surface reaction HCOOH(ad) → COOH(ad) + H(ad) on ethylbenzene-modified Mo(321) (1.2 molecules nm⁻²), 1.67 nm² cell, PhEt: ethylbenzene / harmonic transition-state theory on rev-vdW-DF2 (remark: this method missed its lab check on clean surfaces' barriers; any barrier to entering the layer is left out) / log₁₀ of the reaction probability per gas-surface collision at 300 °C, without blocking by the layer: 0.0
reaction Ru(CH2CHCHCH2)(PhEt)* → Ru(CH2CHCHCH)(PhEt)* + H* on Ru(10-15) precovered with 11.8 H per nm², 1.69 nm² cell, PhEt: ethylbenzene / harmonic transition-state theory on RPBE//rev-vdW-DF2 (remark: the barrier may be too low, as DFT didn't follow the whole path; may be too fast, as any rise to the separated fragments isn't counted) / log₁₀ of the reaction probability per gas-surface collision at 300 °C, without blocking by the layer: -11.3